Calculated properties

According to r2SCAN, Ag2CuSnTe4 (C2) has a mass density of 6.106 g/cm3 and an average nearest-neighbour interatomic distance of 2.638 angstrom.